First-principles data

Formula & Theory & Remark & Standard deviation over sites of the effective correlation energy U [eV] \\
\hline
O-site N dopant in low-density a-InGaZnO4 (4.75 g/cc) & HISS & a learned potential made the glass; not checked against measurements, and a related check on crystals missed; a single hole may be bound too weakly & 0.72 \\